α-cristobalite SiO2(101) with 4.9 single silanols per nm², band of the umbrella of CH3 bonded to O (3 modes per cell) at the reacting site before the step O-Hf(OMe)3* → O-HfH(OMe)2* + H2C=O (earlier: Hf(OMe)4 monomer binds at O-H and loses OMe as MeOH), 1.6 nm² cell | DFT (PBEsol) (remark: not checked against measurements) | infrared intensity (per cell, field normal to the surface): 0.3 km/mol